Task: estimate the ωB97X-D3(BJ) result for gaseous In(SH)⁻ (doublet, anion of: (sulfanyl)indium).
Answer: indium–sulfur distance 2.569 Å